HISS+SOC predicts that a (101) film of Ca5Ag4Zn (about 7 Å thick ({510} on the underlying cubic axes), with Li for the outermost Ag) has a work function Φ of 2.8 eV.
HSE12s gives the SnAg4Pd(010) surface (C2/m, #12) (4.3 Å thick film) a work function Φ of 4.2 eV.